{"formula": "reaction MoH2(Cp)* → MoH2* + (Cp)* on Mo/Si-terminated tetragonal MoSi2(110)", "xc": "rev-vdW-DF2", "remark": "this method missed its lab check", "activation barrier relative to the adsorbed reactant [eV]": 1.93}
{"formula": "reaction Rh(cod)(Cp)* → Rh(Cp)* + cod* on Rh(111) precovered with 5.1 H per nm²", "case": "1.57 nm² cell, cod: 1,5-cyclooctadiene", "xc": "rev-vdW-DF2", "remark": "this method missed its lab check on clean surfaces' barriers; DFT didn't follow the whole path", "activation barrier relative to the adsorbed reactant [eV]": 1.63}
{"formula": "reaction Ni(iPr-dad)2* → Ni(CH3CH(CH3)NCHCHNC(CH3)CH3)(iPr-dad)* + H* on Al/Ni-terminated NiAl(110) precovered with 1.8 CH3CH(CH2)CH3 per nm²", "case": "1.64 nm² cell, iPr-dad: 1,4-diisopropyl-1,4-diazabutadiene", "xc": "RPBE//rev-vdW-DF2", "remark": "the reactant is unbound in this method, so this means little", "activation barrier relative to the adsorbed reactant [eV]": 1.07}
{"formula": "the reaction AlI3* → AlI2* + I* on Al/Rh-terminated RhAl(110) precovered with 11.9 F per nm²", "case": "1.01 nm² cell", "xc": "r²SCAN+rVV10//rev-vdW-DF2", "remark": "the same calculation in rev-vdW-DF2 missed its lab check on clean surfaces' barriers; the surface itself rearranges; the layer rearranges into a lower form than its reference; an adsorbed state may be short-lived; it may split as it lands; the layer has a lower arrangement that the search missed; the saddle has no imaginary mode on a rigid slab; counts from the reactant's rearranged layer; may include a further rebuilding of the surface", "activation barrier relative to the adsorbed reactant [eV]": 0.08}
{"formula": "reaction Mo(CH2CHCH2)Cp(CO)2* → Mo(CH2CHCH2)(CO)2* + (Cp)* on Mo(110) precovered with 11.4 O per nm²", "case": "1.75 nm² surface supercell", "xc": "RPBE//rev-vdW-DF2", "remark": "the layer rearranges into a higher form than its reference, and a lower one may exist; the layer has a lower arrangement that the search missed; a lower path may have been missed; only an estimate, as no saddle converged; DFT didn't follow the whole path; the reactant is unbound in this method, so this means little", "activation barrier relative to the adsorbed reactant [eV]": 2.85}
{"formula": "CHN(CH)CHCHN(a) → CHN(C)CHCHN(a) + H(a) on CoSi₂(110)-Co/Si", "xc": "rev-vdW-DF2", "remark": "this method missed its lab check", "activation barrier relative to the adsorbed reactant [eV]": 0.91}
{"formula": "reaction Ti(CH3CH(CH3)O)3* → TiO(CH3CH(CH3)O)2* + CH3CHCH3* on N/Ti-terminated TiN(100)", "xc": "optB88-vdW//rev-vdW-DF2", "remark": "the same calculation in rev-vdW-DF2 missed its lab check", "activation barrier relative to the adsorbed reactant [eV]": 0.83}
{"formula": "reaction Ta(N(CH₃)₂)5(NH₃)* → Ta(N(CH₃)₂)5(NH₂)* + H* on N-terminated ε-TaN(10-11)", "xc": "RPBE//rev-vdW-DF2", "remark": "further bonds break past the saddle", "activation barrier relative to the adsorbed reactant [eV]": 1.08}
{"formula": "SiF₃(ads) → SiF₂(ads) + F(ads) on clean Si-terminated ZrSi₂(021), axes c < a < b", "xc": "optB88-vdW//rev-vdW-DF2", "remark": "the same calculation in rev-vdW-DF2 missed its lab check; the barrier may be too low, as DFT didn't follow the whole path", "activation barrier relative to the adsorbed reactant [eV]": 1.06}
{"formula": "reaction Al(N(CH3)2)I2* → AlI2* + N(CH3)2* on Al/Cu-terminated η2-CuAl(001) (axes b < c < a)", "xc": "rev-vdW-DF2", "remark": "this method missed its lab check; the saddle has no imaginary mode on a rigid slab", "activation barrier relative to the adsorbed reactant [eV]": 0.94, "transition-state energy relative to the gas-phase reactant [eV]": -1.87}
{"formula": "reaction Ni(dmap)2* → Ni(CH3N(CH3)CH2C(CH3)O)(dmap)* + H* on Ni(111)", "case": "dmap: 1-dimethylamino-2-propoxide", "xc": "RPBE//rev-vdW-DF2", "remark": "the reactant is unbound in this method, so this means little", "activation barrier relative to the adsorbed reactant [eV]": 0.63}
{"formula": "reaction Ru(CH2CHCH2)2(cod)* → Ru(CH2CHCH2)2* + cod* on Ru(0001) precovered with 7.5 NH per nm²", "case": "1.59 nm² cell, cod: 1,5-cyclooctadiene", "xc": "RPBE//rev-vdW-DF2", "remark": "the layer has a lower arrangement that the search missed; the reactant is unbound in this method, so this means little", "activation barrier relative to the adsorbed reactant [eV]": 2.02}
{"formula": "dissociation of adsorbed (CH₃)₃CNH₂ into adsorbed CH₃C(CH₂)(CH₃)NH₂ and H on Pt(111)", "xc": "rev-vdW-DF2", "remark": "this method missed its lab check", "activation barrier relative to the adsorbed reactant [eV]": 0.84, "transition-state energy relative to the gas-phase reactant [eV]": -0.72}
{"formula": "the reaction Co(CH2CHCH2)(CO)3* → Co(CO)3* + CH2CHCH2* on Co/Si-terminated CoSi(100) precovered with 14.1 Si per nm²", "case": "1.56 nm² cell", "xc": "rev-vdW-DF2", "remark": "this method missed its lab check on clean surfaces' barriers; the surface itself rearranges; the barrier may be far too high, as the path may not begin at the reactant's lowest pose; DFT didn't follow the whole path", "activation barrier relative to the adsorbed reactant [eV]": 1.19}
{"formula": "CH₂NH₂(a) → CHNH₂(a) + H(a) on Ti₅Si₃(0001)-Si/Ti", "xc": "RPBE//rev-vdW-DF2", "remark": "the program warned about an electronic state; the barrier may be too low, as DFT didn't follow the whole path", "activation barrier relative to the adsorbed reactant [eV]": 1.10}
{"formula": "the reaction CO* → C* + O* on Si/Ti-terminated C54-TiSi2(131) (axes a < b < c)", "xc": "rev-vdW-DF2", "remark": "this method missed its lab check", "activation barrier relative to the adsorbed reactant [eV]": 0.98, "transition-state energy relative to the gas-phase reactant [eV]": -0.88}
{"formula": "the reaction Ti(N(CH3)2)2Cl2* → Ti(N(CH3)2)2Cl* + Cl* on Al-terminated Al3Ti(110) precovered with 5.0 C2H5 per nm²", "case": "1.4 nm² cell", "xc": "RPBE//rev-vdW-DF2", "remark": "only an estimate, as no saddle converged; the reactant is unbound in this method, so this means little", "activation barrier relative to the adsorbed reactant [eV]": 2.17}
{"formula": "reaction Al(N(CH3)2)(dmap)* → Al(N(CH3)2)* + dmap* on Al-terminated Ni2Al3(10-11)", "case": "dmap: 1-dimethylamino-2-propoxide", "xc": "rev-vdW-DF2", "remark": "this method missed its lab check", "activation barrier relative to the adsorbed reactant [eV]": 1.79}
{"formula": "O₂_ads → 2 O_ads on WSi₂(112) (tetragonal, Si-terminated, O precoverage 12.9 nm⁻²)", "case": "1.24 nm² surface supercell", "xc": "RPBE//rev-vdW-DF2", "remark": "the surface itself rearranges; the layer rearranges into a higher form than its reference, and a lower one may exist; it may split as it lands; may include a further rebuilding of the surface", "activation barrier relative to the adsorbed reactant [eV]": 0.54}
{"formula": "the reaction Al(CH3CH(CH2)CH3)(Me-amd)* → Al(CH3CH(CH2)CH3)* + Me-amd* on Al/Cu-terminated θ-CuAl2(101)", "case": "Me-amd: N,N'-dimethylacetamidinate", "xc": "r²SCAN+rVV10//rev-vdW-DF2", "remark": "the same calculation in rev-vdW-DF2 missed its lab check; DFT didn't follow the whole path", "activation barrier relative to the adsorbed reactant [eV]": 0.93}
{"formula": "reaction Ir(cod)(Cp)* → Ir(cyclo[CCH2CH2CHCHCH2CH2CH])(Cp)* + H* on Ir(111) precovered with 5.6 CO per nm²", "case": "1.61 nm² cell, cod: 1,5-cyclooctadiene", "xc": "rev-vdW-DF2", "remark": "this method missed its lab check on clean surfaces' barriers", "activation barrier relative to the adsorbed reactant [eV]": 0.78, "ΔE_a,app (covered − clean), with gas-phase reference states [eV]": 0.51}
{"formula": "reaction H2* → 2 H* on Ni-terminated δ-Ni2Si(100) (axes b < a < c) precovered with 11.5 H per nm²", "case": "1.05 nm² surface supercell", "xc": "RPBE//rev-vdW-DF2", "activation barrier relative to the adsorbed reactant [eV]": 0.64, "reverse activation energy relative to the separately adsorbed products [eV]": 0.13, "transition-state energy relative to the gas-phase reactant [eV]": 0.60, "ΔE_a,app (covered − clean), with gas-phase reference states [eV]": 0.50}
{"formula": "reaction Ni(acac)2* → Ni(CH3C(O)CHC(CH2)O)(acac)* + H* on Ni/Si-terminated NiSi(111) precovered with 3.9 I per nm²", "case": "1.54 nm² cell, acac: acetylacetonate", "xc": "r²SCAN+rVV10//rev-vdW-DF2", "remark": "the same calculation in rev-vdW-DF2 missed its lab check on clean surfaces' barriers", "activation barrier relative to the adsorbed reactant [eV]": 1.56, "transition-state energy relative to the gas-phase reactant [eV]": -0.77}
{"formula": "the reaction MoO2Cl2* → MoOCl2* + O* on Si-terminated Mo3Si(110) precovered with 7.4 Cl per nm²", "case": "1.35 nm² cell", "xc": "rev-vdW-DF2", "remark": "this method missed its lab check on clean surfaces' barriers; the layer rearranges into a higher form than its reference, and a lower one may exist", "activation barrier relative to the adsorbed reactant [eV]": 0.40, "ΔE_a,app (covered − clean), with gas-phase reference states [eV]": 1.63}
{"formula": "the reaction SiH2I2* → SiH2I* + I* on Si-terminated TaSi2(10-12) precovered with 11.8 Si per nm²", "case": "1.53 nm² cell", "xc": "RPBE//rev-vdW-DF2", "remark": "the reactant is unbound in this method, so this means little", "activation barrier relative to the adsorbed reactant [eV]": 0.66}
{"formula": "the reaction Ru(C2H5)Cl3* → Ru(C2H4)Cl3* + H* on Al/Ru-terminated RuAl(110)", "xc": "optB88-vdW//rev-vdW-DF2", "remark": "the same calculation in rev-vdW-DF2 missed its lab check", "activation barrier relative to the adsorbed reactant [eV]": 0.77}
{"formula": "reaction HCl* → Cl* + H* on Si-terminated IrSi(011) (axes b < a < c) precovered with 8.9 Cl per nm²", "case": "1.57 nm² surface supercell", "xc": "r²SCAN+rVV10//rev-vdW-DF2", "remark": "the same calculation in rev-vdW-DF2 missed its lab check on clean surfaces' barriers", "activation barrier relative to the adsorbed reactant [eV]": 0.03, "reverse activation energy relative to the separately adsorbed products [eV]": 1.03, "ΔE_a,app (covered − clean), with gas-phase reference states [eV]": 0.15}
{"formula": "reaction Al(N(CH3)2)2Br* → Al(N(CH3)2)Br* + N(CH3)2* on Al-terminated D023-ZrAl3(110)", "xc": "rev-vdW-DF2", "remark": "this method missed its lab check", "activation barrier relative to the adsorbed reactant [eV]": 0.67, "transition-state energy relative to the gas-phase reactant [eV]": -2.37}
{"formula": "elementary step AlI₃* → AlI₂* + I* on IrAl(110) (Al/Ir termination, Cl precoverage 7.8 nm⁻²)", "case": "1.02 nm² surface supercell", "xc": "rev-vdW-DF2", "remark": "this method missed its lab check on clean surfaces' barriers; the layer rearranges into a higher form than its reference, and a lower one may exist; the barrier may be too high, as the path starts above the reactants' lowest state; the saddle is mainly another motion than the bond's breaking", "activation barrier relative to the adsorbed reactant [eV]": 0.47}
{"formula": "the reaction CH2CO* → CH2* + CO* on Si-terminated MnP-type RhSi(011) (axes b < a < c) precovered with 15.2 Si per nm²", "case": "1.58 nm² cell", "xc": "rev-vdW-DF2", "remark": "this method missed its lab check on clean surfaces' barriers", "activation barrier relative to the adsorbed reactant [eV]": 1.85, "transition-state energy relative to the gas-phase reactant [eV]": -0.07}
{"formula": "the reaction Hf(NH3)Cl* → Hf(NH3)* + Cl* on Hf/N-terminated HfN(100)", "xc": "r²SCAN+rVV10//rev-vdW-DF2", "remark": "the same calculation in rev-vdW-DF2 missed its lab check", "activation barrier relative to the adsorbed reactant [eV]": 0.64}
{"formula": "the reaction SiH3CH3* → SiH2CH3* + H* on Ru/Si-terminated CsCl-type RuSi(110) precovered with 2.1 tmm per nm²", "case": "0.97 nm² cell, tmm: trimethylenemethane", "xc": "r²SCAN+rVV10//rev-vdW-DF2", "remark": "the same calculation in rev-vdW-DF2 missed its lab check on clean surfaces' barriers; it may split as it lands", "activation barrier relative to the adsorbed reactant [eV]": 0.53}